Computed values

Calculations on the gas-phase reaction Sn(OiPr)4 → SnH(OiPr)3 + Me2CO with ωB97M(2)//PBE0-D3(BJ) (remark: not checked against measurements) yield an enthalpy of activation at 298 K (one step) of 181.4 kJ mol⁻¹.